Crystal & Case & Theory & Remark & Quadrupole coupling C_Q of ⁶⁷Zn [MHz] \\
\hline
amorphous InGaZnO4 & Zn atom (bonded to 4 O; to 5 O without the defect; 2.16 Å from the defect) at an O vacancy (charge +2; the missing O was bonded to 1 Ga and 2 Zn; nearest metals Zn at 2.2 Å, Ga at 2.5 Å, Zn at 2.8 Å, Ga at 3.1 Å and Ga at 3.5 Å) & HSE06 on r²SCAN geometries & such values missed their lab check; a learned potential made the glass & 15.1 \\